First-principles data

trigonal Ti6N (P-31m) | PET-OMat-S (machine-learned potential) | heat of formation: -0.57 eV atom⁻¹
monoclinic ScBiO4 (P2/c) | DFT-PBEsol | heat of formation: -2.02 eV atom⁻¹
AgAuAlGaSe4 (I-4) | PET-OMAD-S (machine-learned potential) | heat of formation: -0.42 eV atom⁻¹
orthorhombic TiMoSi2 (Pmn21) | SevenNet-0 (machine-learned potential) | heat of formation: -0.66 eV atom⁻¹
In2Ga2AlAs5 (R3m) | DFT-r2SCAN | heat of formation: -0.43 eV atom⁻¹
trigonal Cd2Hg2SeTe3 (P3m1) | DFT-PBEsol | heat of formation: -0.27 eV atom⁻¹
Zn4SeTe3 (P-4m2) | DFT-PBEsol | heat of formation: -0.45 eV atom⁻¹
trigonal Ca2MgH6 (P-3m1) | WC | heat of formation: -0.46 eV atom⁻¹
orthorhombic OsPt5 (Cmmm) | mBEEF | heat of formation: 0.08 eV atom⁻¹
V6RhNi (Pm-3) | SCAN+rVV10 | heat of formation: -0.31 eV atom⁻¹
rhombohedral CaZrO3 (R3c) | DFT (LDA) | heat of formation: -3.68 eV atom⁻¹ [measured: CaZrO3 (Pnma): formation enthalpy -1765.2 kJ/mol (298 K)]
HfMgB4 (P6/mmm), 1 + 1 superlattice | MACE-MPA-0 (machine-learned potential) | heat of formation: -0.58 eV atom⁻¹
orthorhombic YTeO (Cmce) | SevenNet-l3i5 (machine-learned potential) | heat of formation: -2.31 eV atom⁻¹
tetragonal NbPd2 (I4/mmm) | optB86b-vdW (remark: doubtful: it includes the strain energy of another functional's geometry) | heat of formation: -0.37 eV atom⁻¹
orthorhombic Mg2Cd2SeTe3 (Fmm2) | DFT (LDA) | heat of formation: -0.65 eV atom⁻¹
cubic NbFe4Pd (F-43m) | DFT-HSE06 | heat of formation: -0.05 eV atom⁻¹